Calculated properties

TASK gives a neutral Li-on-Cd antisite in LiCdBO3 (space group P-6) (36-site supercell) a total magnetic moment per cell of 0.924 μ_B and a largest local magnetic moment (spin contribution) of 0.085 μ_B.

DFT-PBEsol predicts that the (110) surface of RhCo2Al3 (space group P4/mmm) (6.1 Å film) has an average nearest-neighbour interatomic distance of 2.442 angstrom, a vertical distance between the film's topmost and bottommost nuclei of 4.218 angstrom and a minimum atomic pair distance r_min of 2.364 angstrom.

HSE12s predicts that Fe-site In in L12 Fe3Ge (1 of 24 replaced) has a mean density of states in a window of roughly ±0.4 eV centred on EF of 0.271 states/eV per atom, a spin polarization near the Fermi level of -25.16 %, a total magnetic moment per cell of 66.23 μ_B and a largest local magnetic moment (spin contribution) of 3.144 μ_B.

r2SCAN+D3(BJ)-ATM gives Y-site Sr (8-fold site) in Y3TaO7 (space group Cmcm) (1 of 12 replaced) (remark: doubtful: the cell's symmetry or starting geometry may have kept it from a lower structure) a total magnetic moment per cell of 0.339 μ_B and a largest local magnetic moment (spin contribution) of 0.158 μ_B.